Simulation summary

## CuSn3O4 in Pmm2, at 4.5 GPa
PBEsol+D3 results
magnetic moment per atom: 0.00 μB per atom

## monoclinic HfTi2VSe8 in P2/m
PBEsol results
magnetic moment per atom: 0.09 μB per atom

## rhombohedral TiBiFe2O6 in R3
PBEsol results
magnetic moment per atom: 0.01 μB per atom

## orthorhombic manganese antimonide in Cmcm
PW91 results
magnetic moment per atom: 0.00 μB per atom
experimental value: MnSb (P63/mmc): saturation moment per atom = 1.75 μB (0 K)

## inverse Heusler Mn2CoSi in F-43m
WC results
magnetic moment per atom: 0.75 μB per atom

## hexagonal perovskite rubidium nickel chloride, -2.25% biaxial strain in the (0001) plane
rev-vdW-DF2+U results
magnetic moment per atom: 0.40 μB per atom

## RbV3P5O19 in P1
r2SCAN results
magnetic moment per atom: 0.04 μB per atom

## Mn3NiN in Pm-3m
RPBE results
magnetic moment per atom: 1.90 μB per atom

## MgMn in Pm-3m
AM05 results
remark: not the ground state
magnetic moment per atom: 1.70 μB per atom

## rhombohedral InSbNi2O6 in R3, -1% biaxial strain in the (0001) plane
PBE+U results
magnetic moment per atom: 0.00 μB per atom

## Sb2RuFeO6 in R3
r2SCAN results
remark: doubtful: the cells may be in different spin or electronic states, so their differences needn't come from the stated change
magnetic moment per atom: 0.40 μB per atom

## orthorhombic Sr4MnOsO8 in Cmmm
r2SCAN results
magnetic moment per atom: 0.07 μB per atom

## thortveitite-type manganese(II) pyrophosphate in C2/m, +1% biaxial strain in the (100) plane
PBE results
magnetic moment per atom: 0.91 μB per atom

## MnFeBr4, sheet
r2SCAN results
magnetic moment per atom: 1.50 μB per atom

## NiPS3 in C2/m, +1.8% shear strain between [010] and [001]
optB88-vdW results
magnetic moment per atom: 0.00 μB per atom

## BaMn2Sb2 in I4/mmm, -2.4% uniaxial strain along [110]
PBEsol results
remark: not the ground state
magnetic moment per atom: 1.41 μB per atom

## hexagonal manganese(II) selenide in P63/mmc
LDA (VWN) results
magnetic moment per atom: 0.00 μB per atom

## SrNi3Ge2 in P63/mmc
PBE results
magnetic moment per atom: 0.00 μB per atom

## Co3In2Te2 in R-3m, spins alternating (0001) planes
BLYP results
magnetic moment per atom: 0.00 μB per atom

## tetragonal MnGa in P4/mmm, on the lattice of TiGa
PW91 results
magnetic moment per atom: 1.43 μB per atom

## rhombohedral FeCo3S8 in R-3
WC results
magnetic moment per atom: 0.20 μB per atom

## HfVO4 in I41md
HSE06 results
magnetic moment per atom: 0.17 μB per atom

## bracewellite (HCrO2)
PBE results
magnetic moment per atom: 0.00 μB per atom

## tetragonal Li2CrSe2 in P-4m2
PBEsol results
magnetic moment per atom: 0.80 μB per atom